Within vdW-DF3-opt2, monoclinic SiSeS [#14] is found to have a calculated density of 3.14 g/cm^3 and an E_compound − E_competing phases of 8 meV atom⁻¹. In experiments on SiSeS (phase not stated), the density is 2.67 g/cm³ (orthorhombic, shock-synthesised, X-ray density).
tetragonal ScHfP2 [#129] was studied in r²SCAN+rVV10, where its bulk modulus B_0 equals 129 GPa.
Within HSE06, tetragonal Li6MgTe4 [#137] is found to have a calculated bandgap energy of 3.33 eV.
orthorhombic CsTaO3 [#57] was studied in r2SCAN, where its formation enthalpy equals -2.69 eV atom⁻¹.